According to PBE+D4, CuAlCl4 (P2/m) (+2.4% uniaxial strain along [100]) (remark: doubtful) has a reciprocal of the direction-averaged inverse hole effective mass of 4.570 m_e.

According to DFT-PBE, Tl₅RbCl₅Br (#47) ((001)-plane biaxial strain: -2.4%) has a reciprocal of the direction-averaged inverse hole effective mass of 0.485 m_e, an E_strain of 3.552 meV/atom and an average in-plane stress (tensile positive) of -0.680 GPa.

According to optB86b-vdW, hexagonal diamond Si (P63/mmc) has a reciprocal of the direction-averaged inverse hole effective mass of 0.266 m_e. In the lab, Si (phase not stated) shows a hole mass of 0.16 m_e (lowest hole mass).

According to DFT-r2SCAN, GaBO2S (Ima2) has a reciprocal of the direction-averaged inverse hole effective mass of 3.334 m_e.

According to DFT-PBEsol, Ag₂TaNbO₆ (#146) has a reciprocal of the direction-averaged inverse hole effective mass of 1.645 m_e.

At the DFT-r2SCAN level, LuYO₃ (#156) shows a reciprocal of the direction-averaged inverse hole effective mass of 0.882 m_e.

According to r²SCAN+rVV10, Ba₂TiPbO₆ (#38) (uniaxial ε_[100] = -4.5%, ε⊥ = 0) has a reciprocal of the direction-averaged inverse hole effective mass of 0.581 m_e, an E_strain of 26.58 meV/atom and an axial stress under uniaxial loading (tensile positive) of -13.83 GPa.

At the DFT-r2SCAN level, GeSi₂O₆ (#5) ((001)-plane biaxial strain: +3%) (remark: doubtful) shows a reciprocal of the direction-averaged inverse hole effective mass of 3.266 m_e.